Calculated properties

Q: What does LAK on r2SCAN geometries give for an O atom (neighbours Zn at 1.94 Å (which has 4 O), In at 2.05 Å (5 O), Zn at 2.16 Å (4 O), In at 2.23 Å (6 O); 2.89 Å from the defect) at an O vacancy holding one H (charge +1; as H on metal; the missing O was bonded to 1 In and 3 Zn; nearest metals Zn at 1.9 Å, Zn at 2.0 Å, Zn at 2.2 Å, In at 2.4 Å and Zn at 3.0 Å) in indium zinc oxide (amorphous, 1 In per 1 Zn) (remark: such values missed their lab check; a learned potential made the glass)?
A: The quadrupole coupling C_Q of ¹⁷O is -3.59 MHz and the field-gradient asymmetry η is 0.79.

Q: What does r2SCAN with semicore states give for an O atom (bonded to 3 In at 2.06 to 2.13 Å) in low-density a-InGaZnO4 (ρ = 5.24 g/cm³) (pristine, quenched model 3) (remark: such values missed their lab check; a learned potential made the glass; the sign means little, as η is near 1)?
A: The quadrupole coupling C_Q of ¹⁷O is 4.95 MHz.

Task: estimate the r²SCAN result for an O atom (bonded to 2 Ga and 1 Zn; 3.84 Å from the defect) at interstitial H (charge -1; as H on metal; nearest metals In at 1.8 Å, Zn at 2.0 Å, In at 2.8 Å, Ga at 2.9 Å and Zn at 3.2 Å) in amorphous multicomponent oxide with In, Ga and Zn cations in a mole ratio of 1:3:2 (remark: such values missed their lab check; a learned potential made the glass; usually not the lowest form at this charge).
Answer: quadrupole coupling C_Q of ¹⁷O -2.71 MHz and field-gradient asymmetry η 0.51

Task: estimate the r²SCAN result for an O atom (bonded to 5 In; to 4 In without the defect; 3.39 Å from the defect) at an O vacancy (charge +2; the missing O was bonded to 4 In; nearest metals In at 1.9 Å, In at 2.3 Å, In at 2.6 Å, In at 2.8 Å and In at 3.0 Å) in a-In2O3 (remark: such values missed their lab check; a learned potential made the glass).
Answer: quadrupole coupling C_Q of ¹⁷O -1.62 MHz and field-gradient asymmetry η 0.65

Task: estimate the r²SCAN result for an O atom (bonded to 1 In, 1 Ga and 1 Zn; 3.77 Å from the defect) at an O vacancy (charge +2; the missing O was bonded to 1 In, 1 Ga and 1 Zn; nearest metals Ga at 1.9 Å, In at 2.1 Å, Zn at 2.3 Å, Zn at 3.2 Å and Zn at 3.3 Å) in amorphous multicomponent oxide with In, Ga and Zn cations in a mole ratio of 1:1:4 (remark: such values missed their lab check; a learned potential made the glass; includes a lasting rearrangement of the glass).
Answer: quadrupole coupling C_Q of ¹⁷O 5.57 MHz and field-gradient asymmetry η 0.63

Task: estimate the LAK on r2SCAN geometries result for an O atom (bonded to 2 In and 1 Zn; 2.83 Å from the defect) at an O vacancy holding one H (charge +1; as H on metal; the missing O was bonded to 2 In and 1 Ga; nearest metals In at 2.1 Å, In at 2.4 Å, Zn at 2.6 Å, Ga at 2.7 Å and Zn at 3.1 Å) in amorphous multicomponent oxide with In, Ga and Zn cations in a mole ratio of 2:1:1 (remark: such values missed their lab check; a learned potential made the glass; the sign means little, as η is near 1).
Answer: quadrupole coupling C_Q of ¹⁷O -5.04 MHz

Task: estimate the r2SCAN with semicore states result for an O atom (bonded to 3 In and 1 Zn at 2.12 to 2.23 Å) in amorphous multicomponent oxide with In, Ga and Zn cations in a mole ratio of 4:2:3 (pristine, quenched model 1) (remark: such values missed their lab check; a learned potential made the glass; the sign means little, as η is near 1).
Answer: quadrupole coupling C_Q of ¹⁷O -2.10 MHz

Q: What does r²SCAN give for an O atom (bonded to 3 Ga; 3.98 Å from the defect) at an O vacancy (charge +2; the missing O was bonded to 3 Ga; nearest metals Ga at 2.2 Å, Ga at 2.3 Å, Ga at 2.7 Å, Ga at 3.3 Å and Ga at 3.8 Å) in a-Ga2O3 (remark: such values missed their lab check; a learned potential made the glass)?
A: The quadrupole coupling C_Q of ¹⁷O is 4.13 MHz and the field-gradient asymmetry η is 0.31.

Q: What does r²SCAN give for an O atom (bonded to 1 In and 2 Zn; 3.12 Å from the defect) at an O vacancy holding one H (charge -1; as H on metal; the missing O was bonded to 1 In, 1 Ga and 2 Zn; nearest metals Zn at 1.9 Å, Ga at 1.9 Å, Zn at 2.4 Å, In at 3.2 Å and Ga at 3.4 Å) in amorphous In-Ga-Zn oxide (In:Ga:Zn = 3:1:2) (remark: such values missed their lab check; a learned potential made the glass; it may ionize in a larger cell; metals trap two of the electrons, and in HSE06 such forms are almost never as stable as charge +1)?
A: The quadrupole coupling C_Q of ¹⁷O is 4.78 MHz and the field-gradient asymmetry η is 0.79.

Q: What does r²SCAN give for an O atom (bonded to 1 In, 1 Ga and 2 Zn; 3.72 Å from the defect) at interstitial H (charge +1; as a hydroxyl; nearest metals Ga at 2.4 Å, Zn at 2.5 Å, Ga at 2.5 Å, Ga at 2.8 Å and In at 2.9 Å) in amorphous In-Ga-Zn oxide (In:Ga:Zn = 2:2:1) (remark: such values missed their lab check; a learned potential made the glass; includes a lasting rearrangement of the glass; the sign means little, as η is near 1)?
A: The quadrupole coupling C_Q of ¹⁷O is -1.45 MHz and the field-gradient asymmetry η is 0.90.

Task: estimate the LAK on r2SCAN geometries result for an O atom (bonded to 3 Ga; 2.87 Å from the defect) at an O vacancy (charge 0; the missing O was bonded to 4 Ga; nearest metals Ga at 1.3 Å, Ga at 1.6 Å, Ga at 2.3 Å, Ga at 2.3 Å and Ga at 3.4 Å) in amorphous In-Ga oxide (In:Ga = 1:5) (remark: such values missed their lab check; a learned potential made the glass).
Answer: quadrupole coupling C_Q of ¹⁷O 4.55 MHz

Task: estimate the r²SCAN result for an O atom (bonded to 3 Zn; 3.18 Å from the defect) at interstitial H (charge -1; as H on metal; nearest metals In at 1.9 Å, In at 2.0 Å, Zn at 3.1 Å, Zn at 3.2 Å and In at 3.3 Å) in amorphous In-Ga-Zn oxide (In:Ga:Zn = 2:1:2) (remark: such values missed their lab check; a learned potential made the glass; the structure isn't a minimum in HSE06; usually not the lowest form at this charge).
Answer: quadrupole coupling C_Q of ¹⁷O 2.95 MHz and field-gradient asymmetry η 0.28

Task: estimate the r2SCAN with semicore states result for an O atom (bonded to 1 In, 1 Ga and 2 Zn at 1.92 to 2.22 Å) in amorphous multicomponent oxide with In, Ga and Zn cations in a mole ratio of 1:3:6 (pristine, quenched model 4) (remark: such values missed their lab check; a learned potential made the glass).
Answer: quadrupole coupling C_Q of ¹⁷O -2.46 MHz

Q: What does r²SCAN give for an O atom (bonded to 3 In; 3.86 Å from the defect) at interstitial H (charge -1; as a hydroxyl; nearest metals In at 2.7 Å, In at 2.7 Å, In at 2.7 Å, Ga at 2.8 Å and In at 3.2 Å) in indium gallium oxide (amorphous, 3 In per 1 Ga) (remark: such values missed their lab check; a learned potential made the glass; metals trap two of the electrons, and in HSE06 such forms are almost never as stable as charge +1; includes a lasting rearrangement of the glass)?
A: The quadrupole coupling C_Q of ¹⁷O is 3.69 MHz and the field-gradient asymmetry η is 0.63.

Task: estimate the r²SCAN result for an O atom (bonded to 4 In; 2.80 Å from the defect) at interstitial H (charge -1; as H on metal; nearest metals In at 1.8 Å, In at 2.2 Å, Ga at 2.6 Å, In at 2.8 Å and In at 3.4 Å) in amorphous multicomponent oxide with In, Ga and Zn cations in a mole ratio of 3:1:1 (remark: such values missed their lab check; a learned potential made the glass; usually not the lowest form at this charge; includes a lasting rearrangement of the glass).
Answer: quadrupole coupling C_Q of ¹⁷O -2.81 MHz and field-gradient asymmetry η 0.43

Q: What does LAK on r2SCAN geometries give for an O atom (bonded to 1 In and 2 Ga; 1.80 Å from the defect) at interstitial H (charge +1; as a hydroxyl; nearest metals Ga at 2.3 Å, In at 2.5 Å, In at 2.5 Å, Ga at 2.7 Å and Ga at 2.9 Å) in amorphous In-Ga oxide (In:Ga = 1:2) (remark: such values missed their lab check; a learned potential made the glass)?
A: The quadrupole coupling C_Q of ¹⁷O is -4.41 MHz.

Task: estimate the LAK on r2SCAN geometries result for an O atom (bonded to 3 In and 1 Zn; 3.25 Å from the defect) at an O vacancy (charge 0; the missing O was bonded to 2 In and 2 Zn; nearest metals In at 1.7 Å, Zn at 2.3 Å, In at 2.5 Å, Zn at 2.6 Å and Zn at 3.1 Å) in amorphous In-Zn oxide (In:Zn = 1:3) (remark: such values missed their lab check; a learned potential made the glass; it may ionize in a larger cell; includes a lasting rearrangement of the glass; the sign means little, as η is near 1).
Answer: quadrupole coupling C_Q of ¹⁷O -3.08 MHz

Task: estimate the HSE06 on r2SCAN geometries result for an O atom (bonded to 3 Ga; 2.73 Å from the defect) at an O vacancy holding one H (charge +1; as H on metal; the missing O was bonded to 1 In and 2 Ga; nearest metals Ga at 1.7 Å, Ga at 1.9 Å, In at 2.2 Å, Ga at 3.4 Å and In at 3.4 Å) in amorphous multicomponent oxide with In, Ga and Zn cations in a mole ratio of 1:4:1 (remark: such values missed their lab check; a learned potential made the glass).
Answer: quadrupole coupling C_Q of ¹⁷O 6.21 MHz

Q: What does LAK on r2SCAN geometries give for an O atom (bonded to 2 Ga and 1 Zn; to 3 Ga without the defect; 2.30 Å from the defect) at an O vacancy (charge +2; the missing O was bonded to 3 Ga; nearest metals Ga at 2.0 Å, Ga at 2.1 Å, Ga at 2.2 Å, Zn at 2.7 Å and Zn at 3.1 Å) in amorphous multicomponent oxide with In, Ga and Zn cations in a mole ratio of 1:2:1 (remark: such values missed their lab check; a learned potential made the glass)?
A: The quadrupole coupling C_Q of ¹⁷O is 4.71 MHz.

Q: What does LAK on r2SCAN geometries give for an O atom (bonded to 4 In; 2.94 Å from the defect) at an O vacancy (charge 0; the missing O was bonded to 2 In, 1 Ga and 1 Zn; nearest metals Ga at 1.6 Å, In at 1.7 Å, Zn at 2.1 Å, In at 2.5 Å and In at 3.5 Å) in amorphous multicomponent oxide with In, Ga and Zn cations in a mole ratio of 2:3:1 (remark: such values missed their lab check; a learned potential made the glass)?
A: The quadrupole coupling C_Q of ¹⁷O is -2.04 MHz.